crystal & space group & method & mean distance from Tl to its 12 nearest neighbours [Å] \\
\hline
Hf3Ga3AlTl5 & F222, No. 22 & r2SCAN meta-GGA & 3.111 \\